First-principles data

monoclinic LaMgFeSnO6 (Pc, #7) was studied in r2SCAN+U, where its shortest Fe–O distance equals 1.98 Å, its shortest Sn–O distance equals 2.04 Å, its shortest Mg–O distance equals 2.14 Å and its shortest La–O distance equals 2.33 Å.
Zr2Ir (I4/mcm) was studied in r2SCAN, where its shortest Zr–Ir distance equals 2.80 Å.
monoclinic Na2Cr(AsO4)(CO3) (P21/m, #11) was studied in r2SCAN+U, where its shortest C–O distance equals 1.24 Å, its shortest As–O distance equals 1.68 Å, its shortest Cr–O distance equals 1.98 Å and its shortest Na–O distance equals 2.25 Å.
Within r2SCAN, triclinic Pd-Ag-Au compound Pd5Ag2Au4 (P-1, #2) is found to have a shortest Ag–Au distance of 2.81 Å and a shortest Pd–Au distance of 2.82 Å.